First-principles data

DFT-r2SCAN predicts that orthorhombic InLa2Si2 in Pbam, #55 has a density of 5.81 g/cm³, an energy above competing phases of -25 meV/atom, a cohesive energy of 4.69 eV/atom and a states at Fermi level of 0.36 per eV per atom.